Simulation summary

Q: What does DFT-LDA give for tetragonal zirconia (uniaxial strain ∥ [110]: +1%) (remark: doubtful)?
A: The direction-averaged hole mass m_h (harmonic mean) is 1.520 m_e.